Simulation summary

1. ScSbSe3, sheet, +0.8% biaxial strain in its plane: LAK effective mass of electrons 0.44 m_e